baddeleyite-type hafnium dioxide, interstitial copper atom adjacent to a carbon substitutional on oxygen (Cu_i–C_O); HSE06 hybrid DFT (remark: a level of C_O–Cu_i may be missing); metastable transition level above valence band (+3/+2) 2.42 eV; metastable transition level below conduction band (+3/+2) 3.27 eV; metastable transition level above valence band (+2/+1) 2.76 eV; metastable transition level below conduction band (+2/+1) 2.93 eV; metastable transition level above valence band (+1/0) 2.27 eV; metastable transition level below conduction band (+1/0) 3.42 eV